Simulation summary

LAK on r²SCAN geometries predicts that an O atom (bonded to 1 Ga and 2 Zn at 1.87 to 2.04 Å) in a-In–Ga–Zn–O with cation ratio In:Ga:Zn = 1:3:2 (undefected host, quenched structure no. 7) (remark: such values missed their lab check; a learned potential made the glass) has a C_Q (e²qQ/h) of ¹⁷O of 1.90 MHz. B2GP-PLYP-D3(BJ)//ωB97X-D3(BJ) predicts that the gas-phase ion-pair formation e⁻ + ZnMe(NC4H8) → Zn(NC4H8)⁺ + CH3⁻ + e⁻ (ligand: pyrrolidino) (remark: not checked against measurements) has a reaction threshold energy from thermochemistry at 0 K of 10.22 eV. r²SCAN+rVV10 predicts that a single In adatom on a free monolayer of MoS2, with one top S in 16 missing (unreacted with the surface) (remark: this method missed its lab check) has an adatom binding energy Eb, free-atom reference (positive = bound) of 2.63 eV. r²SCAN predicts that a Zn atom (bonded to 5 O; to 4 O without the defect; 2.55 Å from the defect) at interstitial H (charge -1; as a hydroxyl; nearest metals Zn at 2.2 Å, Ga at 2.3 Å, Zn at 2.5 Å, Zn at 2.6 Å and Zn at 2.7 Å) in amorphous Ga-Zn oxide (Ga:Zn = 1:5) (remark: not checked against measurements; a learned potential made the glass; metals trap two of the electrons, and in HSE06 such forms are almost never as stable as charge +1; includes a lasting rearrangement of the glass; without the cell's charged background, about 0.2 eV higher per unit of positive charge; with the core hole its sign may differ) has an initial-state Zn 1s core-level binding energy shift relative to the Zn average in the defect-free film of -0.34 eV and an initial-state Zn 1s core-level binding energy shift relative to the same atom in the defect-free structure of -0.03 eV. r²SCAN gives W on Ta's site in amorphous TaC (mean over sites) (remark: not checked against measurements; a learned potential made the glass) a substitutional formation energy referenced to bulk W and bulk Ta of 1.20 eV. r²SCAN gives an In atom (with a share of the trapped electrons; neighbours O at 2.06, 2.27, 2.27 and 2.65 Å; nearest metal Ga at 2.91 Å; 3.59 Å from the defect) at interstitial H (charge -1; as a hydroxyl; nearest metals Ga at 2.4 Å, Zn at 2.7 Å, Ga at 2.8 Å, Zn at 2.8 Å and Zn at 3.0 Å) in a-In–Ga–Zn–O with cation ratio In:Ga:Zn = 3:1:1 (remark: not checked against measurements; a learned potential made the glass; it may ionize in a larger cell; metals trap two of the electrons, and in HSE06 such forms are almost never as stable as charge +1; includes a lasting rearrangement of the glass; without the cell's charged background, about 0.2 eV higher per unit of positive charge; with the core hole its sign may differ) an initial-state In 1s core-level binding energy shift relative to the In average in the defect-free film of -0.03 eV and an initial-state In 1s core-level binding energy shift relative to the same atom in the defect-free structure of 0.04 eV. RPBE//rev-vdW-DF2 predicts that CO adsorbed on Co/Si-terminated CoSi(100) precovered with 3.8 CO per nm² (lateral cell area: 1.56 nm²) (remark: the same calculation in rev-vdW-DF2 missed its lab check on clean surfaces) has an adsorbate binding energy (negative = attractive) of -1.69 eV. r²SCAN predicts that shear displacement of 1/2[1-10] across the (111) slip plane in GaP (gallium(III) phosphide) in #216 (shuffle set, n = 10×10²⁰ cm⁻³) (remark: not checked against measurements) has an unstable stacking energy, atoms relaxed only perpendicular to the fault plane of 1211 mJ/m², a fractional slip displacement at the energy maximum, relaxed only along the plane normal of 0.5 and a theoretical shear strength from the maximum slope of the γ-surface slip path, with relaxation only perpendicular to the slip plane of 10.21 GPa. CCSD(T)//PBE0-D3(BJ) predicts that the gas-phase reaction Si(OMe)3(OCH2CF3) → Si(OMe)3 + OCH2CF3 (remark: not checked against measurements) has an enthalpy of bond dissociation at 298 K of 537.0 kJ/mol. DLPNO-CCSD(T)/CBS//B3LYP-D4 plus ωB97M-V/SMD solvation predicts that oxidative attack by H2O2 on the Si–H bond of Si(OH)F2-H in water (3 additional explicit water molecules, 1 M etchant, stepwise oxidation) (remark: this method missed its lab check; in ωB97M-V/SMD it lies below a neighboring minimum, so is no barrier from that side) has a G(TS1) − G(separated reactants) for Si–O bond formation with H transfer at 25 °C of 41.6 kJ/mol. r²SCAN+rVV10 gives one Pd atom on free-standing monolayer h-BN with a 21.8° tilt boundary of pentagons and heptagons, with B-B bonds (where it lands from above, in a periodic sheet of 96 atoms) (remark: the cell has a second, opposite boundary) a highest occupied eigenvalue aligned to the electrostatic vacuum potential on the atom's side of -4.59 eV and an energy of the lowest unoccupied state referenced to the atom-side vacuum level of -2.61 eV. r²SCAN+rVV10 gives 1-hexyne adsorbed on amorphous SiO2 with a methylated surface, used as a model of SiOCH, having 2.8 Si-CH3 and 1.4 OH per square nanometer (slab cell with a surface area of 1.45 nm²) (remark: not checked against measurements; one patch of a glass that a learned potential made; the slab may have a lower form) an energy of molecular adsorption, with negative values meaning bound of -0.77 eV. r²SCAN on HSE06 geometries predicts that a pair made of a H interstitial and a H interstitial in rutile titania in #136 (charge 0, spin 1, about C1 symmetry, nucleus: Ti with 6 O at 1.99 to 2.04 Å, 5.46 Å from the atom with the most spin) (remark: not checked against measurements) has a quadrupole coupling constant eQV_zz/h for titanium-47 of 12.9 MHz. r²SCAN + T-matrix and Boltzmann transport gives a vacancy on Al's site in zinc-blende AlP in F-43m (charge -3, no free-carrier scattering, 1e20 defects/cm³) (remark: this method missed its lab check on dopants that give free carriers; the defect's scattering is probably a little low; the change in the bonds probably reaches beyond the atoms calculated; a lower structure may have been missed; this charge state may not be the stable one) a phonon thermal conductivity at 200 K of 62.0 W m-1 K-1, a phonon thermal conductivity at 400 K of 35.5 W m-1 K-1 and a phonon thermal conductivity at 600 K of 25.8 W m-1 K-1. r²SCAN + Boltzmann transport with a constant mean free path predicts that YIr2Si2 (yttrium iridium silicide) in #129 (structure optimized with r2SCAN) (remark: this method missed its lab check; so anisotropic that a polycrystal's value can lie far from the mean) has an ordinary RH (B ∥ a, B → 0, 295 K) of 4.22 ×10⁻¹⁰ m³/C, a normal Hall coefficient at 295 K in a weak magnetic field parallel to c (negative for n-type conduction) of -0.009 ×10⁻¹⁰ m³/C and a directional mean of the ordinary Hall coefficient for ωcτ ≪ 1 at 295 K (RH < 0 for electrons) of 2.81 ×10⁻¹⁰ m³/C. PBE0-D3(BJ) predicts that the gas-phase reaction Ga(NMe2)3 → Ga(NMe2)2 + NMe2 has a length of the Ga-N bond to the dissociating ligand before dissociation of 1.816 angstrom, a sum of Wiberg-Mayer bond orders to the leaving ligand of 0.93, an inverse compliance constant of the breaking bond of 361 N/m, a Σq_Bader over the atoms of the leaving ligand, reactant state of -0.56 e and a De to unrelaxed fragments of 311 kJ/mol. r²SCAN gives the bound B–vacancy pair, with the vacancy on the C site, in TiC (titanium monocarbide) in #225 (B adjacent to 6 Ti) a q_Bader(B) of -1.43 e and a QTAIM atomic basin volume of B of 12.8 Å^3. r²SCAN predicts that a N interstitial in ordered Hf0.5Zr0.5O2 in #7 (polar orthorhombic phase, Hf and Zr in alternate (001) planes, charge +3, C1 symmetry, local vibrational mode: the highest of 2) (remark: its lab check passed, but had no case like this) has a harmonic wavenumber shift Δν for ¹⁵N-for-¹⁴N substitution at the defect's nitrogen atom of -25.9 cm-1. transition-state theory on rev-vdW-DF2//r²SCAN+rVV10 gives MoOCl4 adsorbed on amorphous Si2N2O substrate exposing 1.7 NH2, 3.4 OH and 3.4 NH sites per square nanometer (slab cell with a surface area of 1.18 nm²) (remark: not checked against measurements; one patch of a glass that a learned potential made; the slab has a lower form) an Ea(molecular desorption, 250 °C) in the Arrhenius rate law of 0.86 eV, a log10 of the rate constant for non-dissociative desorption in s⁻¹ at 150 °C of 6.9, a log10 of the rate constant for non-dissociative desorption in s⁻¹ at 250 °C of 8.9, a log10 of the rate constant for non-dissociative desorption in s⁻¹ at 350 °C of 10.2 and a log10 of the rate constant for non-dissociative desorption in s⁻¹ at 450 °C of 11.1. LAK predicts that PdP3 in Im-3 (r2SCAN structure) has a product of bulk resistivity and electron mean free path, ρ₀λ, for constant mean free path of 25.9 ×10⁻¹⁶ Ω m². RPBE on rescaled r²SCAN geometries predicts that an excess chlorine atom in a-Ta2N (no ZPVE, mean of per-cell values) (remark: not checked against measurements; the glass itself settled at a site, which makes this unsure; a saddle's energy may be too low, if the glass itself settled; a most stable site has a host atom moved to another place, and a lower one may have been missed; an unconverged hop may be higher; a cell of the glass isn't fully settled; for H in metallic glasses such barriers are mostly above the measured ones; a learned potential made the glass) has a diffusion energy barrier of 3.48 eV. rev-vdW-DF2 with HSE06 band edges gives Cd-site Si in wurtzite cadmium sulphide in #186 (μi = μi(pure element) for every species) (remark: not checked against measurements) a formation energy with the Fermi level at midgap of 0.33 eV and a defect charge state q (EF at midgap) of 2 e. harmonic transition-state theory on r²SCAN+rVV10//rev-vdW-DF2 gives the reaction Mo(C6H6)(CO)3* + O* → Mo(CO)3* + cyclo[CH(O)CHCHCHCHCH]* on Mo(110) (remark: the same calculation in rev-vdW-DF2 missed its lab check on barriers; only an estimate, as no saddle converged) a log₁₀(k1/s⁻¹), forward step, per site with θ = 1 for each adsorbed reactant, T = 200 °C of -23.5, a log₁₀(k1/s⁻¹), forward step, per site with θ = 1 for each adsorbed reactant, T = 300 °C of -17.1, a log₁₀(k1/s⁻¹), forward step, per site with θ = 1 for each adsorbed reactant, T = 400 °C of -12.6 and a log10 of the site-normalized backward rate constant in s⁻¹ at unit coverages, 300 °C of -8.7. transition-state theory on optB88-vdW//r²SCAN+rVV10 predicts that the reaction Ru(EtCp)2 → C14H17Ru* + H* (by C-H scission; Ru(EtCp)2 = bis(ethylcyclopentadienyl)ruthenium) at a full inhibitor layer of bis(dimethylamino)dimethylsilane (bound by SiMe2(NMe2)2 → SiC4H12N* + C2H6N*; 1.3 per nm²) on clean (110) surface of tungsten (1.48 nm² surface unit cell, gas-phase pressure of 10 Pa) (remark: not checked against measurements; an unconfirmed saddle; assumes that the H is carried off; the inhibitors move aside, over an unknown barrier; with estimated vibrations) has a log10(net TOF / s⁻¹) at 150 °C, without competing reactions of -6.8, a log10(net TOF / s⁻¹) at 250 °C, without competing reactions of -5.9 and a log10(net TOF / s⁻¹) at 350 °C, without competing reactions of -5.2.